Simulation summary

| compound | symmetry | method | E$_{form}$ [eV per atom] |
|---|---|---|---|
| Cd3S2Se | P3m1 | DFT (PBEsol) | -0.59 |